We ran PBEsol on HSE06 geometries on a complex of a silicon dopant on a gallium site and a calcium dopant on a gallium site in wurtzite GaN (charge +1, spin 1/2, about C1 symmetry, nucleus: Ga with 4 N at 1.93 to 1.96 Å, 1.96 Å from the atom with the most spin) (remark: the isotropic part lacks core polarization) and found that its isotropic ⁶⁹Ga hyperfine coupling a is -59.4 MHz and its axial ⁶⁹Ga hyperfine coupling b (A∥ = a + 2b) is 2.71 MHz.